With PBEsol, we obtain for a (001) film of SiO2 (about 9 Å thick, with S for the outermost O) an average nearest-neighbor distance ⟨d_NN⟩ of 1.662 Å, a distance between the outermost atomic planes of 9.283 Å and a d_NN between a substituted site and the rest of the film of 1.938 Å.
With PBE, we obtain for a (11-20) slab of ordered Ga0.6Al0.4As0.4Sb0.6 [R3m, No. 160] (8.5 Å film) an average nearest-neighbor distance ⟨d_NN⟩ of 2.570 Å, a geometric slab thickness excluding atomic radii of 7.327 Å and a shortest interatomic distance of 2.446 Å.
Calculations on the (001) surface of AgCuSn [I4/mmm] (6.3 Å film) with r²SCAN yield an average nearest-neighbor distance ⟨d_NN⟩ of 2.687 Å, a geometric slab thickness excluding atomic radii of 3.502 Å and a shortest interatomic distance of 2.666 Å.
With PBE, we obtain for a thin film exposing the (100) face of Cu2Sb (dicopper antimonide) (about 8 Å thick, with Mn for the outermost Cu) an average nearest-neighbor distance ⟨d_NN⟩ of 2.631 Å, a distance between the outermost atomic planes of 6.641 Å and a d_NN between a substituted site and the rest of the film of 2.602 Å.
With PBEsol, we obtain for a (110) slab of half-Heusler titanium nickel tin [F-43m, No. 216] (4.1 Å film) an average nearest-neighbor distance ⟨d_NN⟩ of 2.369 Å, a geometric slab thickness excluding atomic radii of 2.510 Å and a shortest interatomic distance of 2.255 Å.
Calculations on the (100) surface of OsRuAl4 [C2/m] (16.7 Å film) with PBEsol yield an average nearest-neighbor distance ⟨d_NN⟩ of 2.580 Å, a geometric slab thickness excluding atomic radii of 15.11 Å and a shortest interatomic distance of 2.569 Å.
Calculations on a thin film exposing the (001) face of Mo2Si6W (about 10 Å thick ({100} on the underlying tetragonal axes), with Ti for the outermost Mo) with PBEsol yield an average nearest-neighbor distance ⟨d_NN⟩ of 2.574 Å, a distance between the outermost atomic planes of 8.023 Å and a d_NN between a substituted site and the rest of the film of 2.599 Å.
Calculations on a (111) slab of Be3Mn [Pm-3m, No. 221] (11.2 Å film) with PBEsol yield an average nearest-neighbor distance ⟨d_NN⟩ of 2.210 Å, a geometric slab thickness excluding atomic radii of 9.433 Å and a shortest interatomic distance of 2.124 Å.
Calculations on a (110) slab of LiN3Si2 [Cmc21, No. 36] (13.7 Å film) with LDA yield an average nearest-neighbor distance ⟨d_NN⟩ of 1.741 Å, a geometric slab thickness excluding atomic radii of 12.30 Å and a shortest interatomic distance of 1.635 Å.
Calculations on the (100) surface of ZrTiO4 [Pmn21] (7.8 Å film) with PBEsol yield an average nearest-neighbor distance ⟨d_NN⟩ of 1.848 Å, a geometric slab thickness excluding atomic radii of 6.207 Å and a shortest interatomic distance of 1.788 Å.
With PBE, we obtain for the (110) surface of Heusler FeCo2Ge [Fm-3m] (8.1 Å film) an average nearest-neighbor distance ⟨d_NN⟩ of 2.423 Å, a geometric slab thickness excluding atomic radii of 6.397 Å and a shortest interatomic distance of 2.377 Å.
Calculations on a thin film exposing the (100) face of AgAl3 (about 10 Å thick ({111} on the underlying cubic axes), with Mg for the outermost Al) with PBE yield an average nearest-neighbor distance ⟨d_NN⟩ of 2.788 Å, a distance between the outermost atomic planes of 7.556 Å and a d_NN between a substituted site and the rest of the film of 2.793 Å.
Calculations on a (010) slab of ordered In0.25Ga0.5Al0.25P [Cm, No. 8] (9.8 Å film) with PBEsol yield an average nearest-neighbor distance ⟨d_NN⟩ of 2.357 Å, a geometric slab thickness excluding atomic radii of 8.482 Å and a shortest interatomic distance of 2.291 Å.
With PBEsol, we obtain for a (10-10) slab of 2H-indium(III) arsenide (14.9 Å film) an average nearest-neighbor distance ⟨d_NN⟩ of 2.613 Å, a geometric slab thickness excluding atomic radii of 13.01 Å and a shortest interatomic distance of 2.552 Å.
Calculations on the (110) surface of RuZnB4 [Pmm2] (7.3 Å film) with PBE yield an average nearest-neighbor distance ⟨d_NN⟩ of 1.833 Å, a geometric slab thickness excluding atomic radii of 5.560 Å and a shortest interatomic distance of 1.620 Å.
With PBE, we obtain for a (110) slab of chalcopyrite copper aluminum telluride (10.8 Å film) an average nearest-neighbor distance ⟨d_NN⟩ of 2.583 Å, a geometric slab thickness excluding atomic radii of 9.427 Å and a shortest interatomic distance of 2.522 Å.
With PBE, we obtain for a (110) slab of MoSi6W2 [Fmmm, No. 69] (3.9 Å film) an average nearest-neighbor distance ⟨d_NN⟩ of 2.389 Å, a geometric slab thickness excluding atomic radii of 3.909 Å and a shortest interatomic distance of 2.330 Å.
Calculations on a (001) slab of rocksalt niobium(IV) carbide (17.9 Å film) with PBE yield an average nearest-neighbor distance ⟨d_NN⟩ of 2.203 Å, a geometric slab thickness excluding atomic radii of 15.82 Å and a shortest interatomic distance of 2.095 Å.
With PBEsol, we obtain for the (010) surface of Mn3As2 [C2/m] (3.5 Å film) an average nearest-neighbor distance ⟨d_NN⟩ of 2.374 Å, a geometric slab thickness excluding atomic radii of 2.927 Å and a shortest interatomic distance of 2.337 Å.
Calculations on the (11-20) surface of Ga5PAs4 [R3m] (4.0 Å film) with PBEsol yield an average nearest-neighbor distance ⟨d_NN⟩ of 2.367 Å, a geometric slab thickness excluding atomic radii of 2.553 Å and a shortest interatomic distance of 2.287 Å.
Calculations on a two-dimensional (2D) nanosheet of PS3Ti [R-3, No. 148] (2 layers) with PBE+D3(BJ) yield an average nearest-neighbor distance ⟨d_NN⟩ of 2.148 Å, a distance between the outermost atomic planes of 9.301 Å and a mean spacing of neighbouring layers of 6.128 Å.
Calculations on a two-dimensional (2D) nanosheet of 3R-tantalum(IV) sulfide (2 layers) with PBE+D3(BJ) yield an average nearest-neighbor distance ⟨d_NN⟩ of 2.469 Å, a distance between the outermost atomic planes of 9.117 Å and a mean spacing of neighbouring layers of 5.979 Å.
Calculations on the (11-20) surface of Co2AlSi2 [P-3m1] (7.8 Å film) with PBEsol yield an average nearest-neighbor distance ⟨d_NN⟩ of 2.276 Å, a geometric slab thickness excluding atomic radii of 6.121 Å and a shortest interatomic distance of 2.249 Å.
With PBE, we obtain for a (10-10) slab of AuLiSn [P63/mmc, No. 194] (8.2 Å film) an average nearest-neighbor distance ⟨d_NN⟩ of 2.830 Å, a geometric slab thickness excluding atomic radii of 6.931 Å and a shortest interatomic distance of 2.706 Å.
Calculations on a (110) slab of Na3Bi (sodium bismuthide) [Fm-3m, No. 225] (16.1 Å film) with PBEsol yield an average nearest-neighbor distance ⟨d_NN⟩ of 3.197 Å, a geometric slab thickness excluding atomic radii of 14.16 Å and a shortest interatomic distance of 3.147 Å.
With LDA, we obtain for a (10-10) slab of CuPtSn2 [P-3m1, No. 164] (10.6 Å film) an average nearest-neighbor distance ⟨d_NN⟩ of 2.617 Å, a geometric slab thickness excluding atomic radii of 9.192 Å and a shortest interatomic distance of 2.583 Å.
Calculations on a two-dimensional (2D) nanosheet of α-tin(II) selenide (1 layer) with rVV10 yield an average nearest-neighbor distance ⟨d_NN⟩ of 2.756 Å, a distance between the outermost atomic planes of 2.826 Å, an a-axis length of 4.318 Å and a b-axis lattice constant of 4.439 Å.
Calculations on a (110) slab of chalcopyrite copper aluminum sulfide (7.5 Å film) with PBE yield an average nearest-neighbor distance ⟨d_NN⟩ of 2.240 Å, a geometric slab thickness excluding atomic radii of 6.401 Å and a shortest interatomic distance of 2.174 Å.
Calculations on a (001) slab of Au2Pd [I4/mmm, No. 139] (11.8 Å film) with PBE yield an average nearest-neighbor distance ⟨d_NN⟩ of 2.836 Å, a geometric slab thickness excluding atomic radii of 9.786 Å and a shortest interatomic distance of 2.832 Å.
With PBE+D3(BJ), we obtain for a two-dimensional (2D) nanosheet of Sb2Se3 (antimony(III) selenide) [Pnma, No. 62] (2 layers) an average nearest-neighbor distance ⟨d_NN⟩ of 2.675 Å, a distance between the outermost atomic planes of 11.24 Å and a mean spacing of neighbouring layers of 5.967 Å.
Calculations on the (11-20) surface of MnZnTe2 [R3m] (4.3 Å film) with PBEsol (remark: not the ground state) yield an average nearest-neighbor distance ⟨d_NN⟩ of 2.584 Å, a geometric slab thickness excluding atomic radii of 2.746 Å and a shortest interatomic distance of 2.559 Å.
With PBE, we obtain for a (001) slab of SSnTe [F-43m, No. 216] (16.9 Å film) an average nearest-neighbor distance ⟨d_NN⟩ of 2.706 Å, a geometric slab thickness excluding atomic radii of 14.45 Å and a shortest interatomic distance of 2.497 Å.